Simulation summary

Crystal  Space group  Case  Theory  Remark  Result
gas-phase ion-pair formation e⁻ + Si(NHMe) → Si⁻ + NHMe⁺ (rearranged) + e⁻  -  -  r2SCAN-D4//ωB97X-D3(BJ)  not checked against measurements  thermochemical threshold at 0 K 8.72 eV
InGaZnO4  P2/m, no. 10  O_i center, ordered-cation model, N↑ − N↓ equivalent to 1 μB at q = -1 and 0 μB at q = -2  r2SCAN  one charge is never the lowest (negative U); such barriers missed their lab check, and real ones can be far lower  ΔEb for electron capture, q = -1 (classical, from potential energy curves along the configuration coordinate) 0.18 eV; Marcus barrier height for electron trapping at the defect with charge -1 0.13 eV; Marcus-theory energy barrier to hole capture, initial charge -2 0.01 eV
SiH3I adsorbed on Si-terminated HfSi(210) (axes b < c < a)  -  -  rev-vdW-DF2  some starts fell apart, so it may be short-lived  ΔZPE of adsorption -0.01 eV; net charge of the adsorbed species by Bader analysis -0.79 e; ΔΦ_ads at an area of 1.07 nm² per adsorbate 0.22 eV; highest unscaled harmonic adsorbate frequency ω_max 2159 1/cm
clean RuAl(110)  -  surface Ru atom (bonded to 6 Al and 4 Ru, and to 2 C and Co of the adsorbate; 0.2 Å above the adsorbate-free surface's top heavy atom) beside intact adsorbed dicobalt hexacarbonyl tert-butylacetylene, coverage 1.00 × 10¹⁴ cm⁻²  PBEsol ΔSCF on r2SCAN+rVV10 geometries  its lab check passed, but had no case like this; at best metastable, as a reacted form is lower  Ru 3d5/2 CLS relative to the substrate component 0.63 eV
MoHF5(ads) → MoF5(ads) + H(ads) on the Mo(110) surface  -  -  harmonic transition-state theory on rev-vdW-DF2  this method missed its lab check on barriers; the barrier may be too low, as DFT didn't follow the whole path  log10(k1/s⁻¹), forward step, T = 200 °C 7.6; log10(k1/s⁻¹), forward step, T = 300 °C 8.6; log10(k1/s⁻¹), forward step, T = 400 °C 9.3; log₁₀(k_−1/s⁻¹), reverse step, per site with θ = 1 for each reacting adsorbate, T = 300 °C 0.9
Ru2Al3  I4/mmm, no. 139  after r2SCAN structural relaxation  r2SCAN+SOC  -  ρλ along the a axis at constant λ 13.8 ×10⁻¹⁶ Ω m²; ρλ along the c axis at constant λ 33.7 ×10⁻¹⁶ Ω m²; resistivity × mean free path (constant MFP, based on direction-averaged conductivity) 17.2 ×10⁻¹⁶ Ω m²
bare Au(111)  -  ordered monolayer of the phosphonic acid C12H27O3P (R-PO(OH)2 → RPO3H* + ½ H2, R = dodecyl), 3.43 molecules per nm², 1 per cell  BEEF-vdW on rev-vdW-DF2 geometries  this kind of calculation missed its lab check; such changes were mostly too negative; without the herringbone reconstruction  work function change upon coating -0.58 eV
β-Ga2O3  -  C_i center, overall spin moment 0 μB when the defect charge is +4, 1 μB when it is +3  r2SCAN  one charge is never the lowest (negative U)  ΔQ (+4/+3) 2.87 amu^½ Å; maximum atomic displacement between charge states +4 and +3 0.24 Å
Si2Cl6 adsorbed on Si-terminated NiSi2(111)  -  -  rev-vdW-DF2  -  ΔZPE of adsorption 0.02 eV; net charge of the adsorbed species by Bader analysis -0.07 e; ΔΦ_ads at an area of 1.15 nm² per adsorbate -0.11 eV; highest unscaled harmonic adsorbate frequency ω_max 585 1/cm
single gas-phase pair of neutral N and I atoms  -  zero of energy at infinitely separated atoms, lowest electronic state obtained  scalar-relativistic r2SCAN  not checked against measurements  interatomic potential energy U(r) at r = 0.5 Å 779.5 eV; interatomic potential energy U(r) at r = 0.6 Å 443.9 eV; interatomic potential energy U(r) at r = 0.7 Å 266.7 eV; interatomic potential energy U(r) at r = 0.8 Å 169.0 eV; interatomic potential energy U(r) at r = 0.9 Å 110.0 eV; interatomic potential energy U(r) at r = 1 Å 69.43 eV
a-In–Ga–Zn–O with cation ratio In:Ga:Zn = 3:1:1  -  O vacancy holding one H (charge 0; with one electron trapped on metals)  r2SCAN  not checked against measurements; a learned potential made the glass; such forms are almost never the stable ones; most sites may ionize in a larger cell  average overall EPR linewidth (standard deviation) from In, Ga and H hyperfine interactions for 5 sites 328.4 mT; minimum standard deviation of the full EPR spectrum due to In, Ga and H hyperfine coupling among 5 sites 142.4 mT; highest root-mean-square width of the overall ESR hyperfine envelope from In, Ga and H nuclei among 5 sites 464.3 mT; 1σ spread over 5 sites in the rms width of the full EPR spectrum due to In, Ga and H hyperfine splittings 129.6 mT
6-atom antimony cluster on the bare (001) face of β-Mo2N  -  most stable three-dimensional or standing geometry  PBEsol  -  minimum Sb-Sb interatomic distance in the cluster 2.77 Å; shortest interatomic distance to Mo in the surface 2.82 Å; cluster net charge from Bader analysis -1.03 e; Hirshfeld-partitioned net spin moment on the supported cluster 0.0 μB; binding energy of the cluster to the surface, relative to the free cluster in the same frozen geometry (positive if bound) 14.86 eV